Computed values

formula & symmetry & system & functional & remark & result \\
\hline
CuHgInTe$_{3}$ & #8 & - & r2SCAN+rVV10 & - & rms displacement along one axis at 298 K (Cu) 0.145 Å; rms displacement along one axis at 298 K (Hg) 0.174 Å; rms displacement along one axis at 298 K (In) 0.132 Å; rms displacement along one axis at 298 K (Te) 0.126 Å \\
ordered RbZnAs$_{0.5}$P$_{0.5}$ & #187 & substitutional Cr on the Zn site (Cr$_\text{Zn}$), Wyckoff position 1c at (1/3, 2/3, 0) & DD-RSH-CAM & - & transition level above valence band (0/-1) 1.39 eV; transition level below conduction band (0/-1) 0.02 eV \\
Ba$_{4}$CaNb$_{3}$O$_{12}$ & #229 & - & r2SCAN & - & bulk over shear modulus 1.85 \\
Sr2PtAu3 & Pmm2 & - & r2SCAN & - & field gradient Vzz (Pt) 15.5 ×10²¹ V/m²; field gradient's asymmetry (Pt) 0.09 \\
CaBi2Se4 & R-3m & holes & r2SCAN with spin–orbit coupling & The undoped crystal's own electrons and holes change the coefficient by 10 μV/K or more up to 10¹⁸ per cm³ at 600 K and up to 10¹⁹ at 900 K, and the second set's often at heavier doping and lower temperature too. Those values, of which some even have their sign reversed, hang on the gap, and on giving electrons and holes the same relaxation time. r2SCAN usually makes a gap too narrow. HSE06 gives these bands a gap of 0.58 eV & Seebeck coefficient at 300 K (doping 1e+21 per cm³) 19 μV/K \\
WPd$_{2}$Au & #123 & Au-197 Moessbauer spectrometry & r2SCAN & - & quadrupole splitting (Au) 1.29 mm/s; field gradient Vzz (Au) 12.2 ×10²¹ V/m²; field gradient's asymmetry (Au) 0.00 \\
Mn$_{6}$Co$_{5}$Zn & #65 & - & r2SCAN with spin–orbit coupling & - & orbital moments (spins along c, Zn) -0.004 μB; orbital moments (spins along a, Zn) -0.004 μB \\
MoCrGaC & P-6m2 & - & r2SCAN & - & Curie temperature 269 K; mean field temperature 754 K; Curie Weiss temperature 754 K; magnon bandwidth 419 meV \\
Y$_{5}$Au$_{2}$In & #140 & Au-197 Moessbauer spectrometry & r2SCAN & - & quadrupole splitting (Au) 2.01 mm/s; field gradient Vzz (Au) 18.9 ×10²¹ V/m²; field gradient's asymmetry (Au) 0.13 \\
Cu$_{3}$MnS$_{4}$ & #215 & - & r2SCAN with spin–orbit coupling & - & orbital moments (spins along c, Mn) -0.011 μB; orbital moments (spins along a, Mn) -0.010 μB \\
CuAu$_{2}$PS$_{4}$ & #1 & - & r2SCAN & - & rms displacement at 298 K (Cu, a) 0.133 Å; rms displacement at 298 K (Cu, b) 0.165 Å; rms displacement at 298 K (Cu, c) 0.125 Å; rms displacement at 298 K (Au, a) 0.128 Å; rms displacement at 298 K (Au, b) 0.133 Å; rms displacement at 298 K (Au, c) 0.135 Å \\
BaRh$_{2}$Si$_{9}$ & #15 & - & HSE06 with spin–orbit coupling & - & undoped Seebeck coefficient (900 K) 88 μV/K \\